First-principles data

polar orthorhombic (Pca21) ZrO2 with Ti on 9.38% of the cation sites, stress-free, one quasi-random Zr29Ti3O64 cell, lowest unconstrained path found for polarization reversal in 32 formula units
functional: DFT (PBEsol)
remark: not checked against measurements
ferroelectric switching barrier: 20.6 meV per formula unit

the gas-phase reaction MgCl(OMe) → MgCl + OMe
functional: a collision-limit estimate on r²SCAN-D4//PBE0-D3(BJ)
remark: not checked against measurements
upper-limit estimate of log10(k∞ / s⁻¹) at T = 200 °C: -22.1
upper-limit estimate of log10(k∞ / s⁻¹) at T = 300 °C: -15.1
upper-limit estimate of log10(k∞ / s⁻¹) at T = 400 °C: -10.2

bare RuAl(110) surface, surface Al atom (bonded to 6 Ru and 4 Al, and to Ta of the adsorbate; 0.1 Å below the adsorbate-free surface's top heavy atom; one of 2 alike) beside intact adsorbed Ta(NMe2)5, coverage 1.00 per nm²
functional: r²SCAN+rVV10
remark: at best metastable, as a reacted form is lower
minimum bond distance r_min(Al–Ru): 2.51 Å
d_max(Al–Ru): 2.64 Å
shortest Al–Al bond: 2.85 Å
longest Al–Al bond: 2.97 Å
r(Al_surf–Ta_ads): 3.17 Å

Ti(N(CH3)2)Cl adsorbed on Si-terminated C49-TiSi2(021) (axes a < c < b)
functional: rev-vdW-DF2
net atoms-in-molecules (AIM) charge of the adsorbate: 0.03 e
change in work function due to adsorption of one adsorbate per 1.36 nm²: -0.30 eV
largest harmonic frequency of the adsorbed species: 3013 cm⁻¹

amorphous indium gallium zinc oxide with In:Ga:Zn = 2:2:1
functional: HSE06 hybrid DFT
remark: a learned potential made the glass
In contribution to the conduction band minimum: 26 %
Ga contribution to the conduction band minimum: 14 %
Zn contribution to the conduction band minimum: 8 %
O contribution to the conduction band minimum: 52 %

cubic BAs in F-43m, Ru on B's site, charge +1
functional: HSE06 hybrid DFT
remark: from a small supercell, whose images affect the defect strongly
Ru self-force constant (same in all directions): 24.0 eV/Å²

Mo(OH) surface species on tetragonal MoSi₂(110) with Mo and Si in the outermost layer
functional: RPBE//rev-vdW-DF2
remark: the same calculation in rev-vdW-DF2 missed its lab check
formation energy with Mo(s), H₂O(g) and H₂(g) as reference states: 0.50 eV

wurtzite Al0.75Sc0.25N with O on 6.25% of the anion sites and compensating vacancies on 2.08% of the cation sites, stress-free, one quasi-random Al35Sc12N45O3 cell, single domain
functional: DFT (PBEsol)
remark: not checked against measurements
piezoelectric modulus e33: 2.15 C m⁻²
piezoelectric modulus e31: -0.68 C m⁻²
piezoelectric modulus e15: -0.27 C m⁻²
thin-film piezoelectric stress constant e31,f (clamped): -1.81 C m⁻²

Co in #194, N bound to a monovacancy, ferromagnetic, N next to 5 Co
functional: RPBE
remark: rough, from a coarse k-mesh
relaxation volume ΔV_rel: 2.1 Å³

HfZrO4 in P21, C on Zr's site, an ordered alloy
functional: G0W0@r²SCAN + r²SCAN relaxation energies
remark: the carriers may be the host's own; a charge may not be stable; the host's gap may be too narrow; the carriers probably lie mostly on the host's atoms; not converged with the cell's size; not checked against measurements
ε(+4/+3) − Ev: 1.10 eV

amorphous In-Ga-Zn oxide (In:Ga:Zn = 4:2:3), H atom (neighbours In at 1.87 Å (which has 5 O), In at 2.08 Å (4 O), Zn at 2.17 Å (4 O); nearest O at 2.56 and 2.69 Å) at an O vacancy holding two H (charge 0; as two H on metals; the missing O was bonded to 3 In; nearest metals In at 1.9 Å, In at 2.2 Å, In at 2.3 Å, Zn at 2.9 Å and Zn at 3.2 Å)
functional: r2SCAN meta-GGA
remark: such values missed their lab check, which had only other elements; a learned potential made the glass
C_Q (e²qQ/h) of ²H: 0.043 MHz
electric-field-gradient (EFG) asymmetry η: 0.63

the reaction Ru(C6H6)(chd)* → Ru(C6H6)* + chd* on Ru/Si-terminated CsCl-type RuSi(110), chd: 1,3-cyclohexadiene
functional: r²SCAN+rVV10//rev-vdW-DF2
remark: the same calculation in rev-vdW-DF2 missed its lab check; only an estimate, as no saddle converged
activation energy (Ea) relative to the adsorbed reactant state: 3.23 eV
ETS relative to the gas-phase reactant: 2.23 eV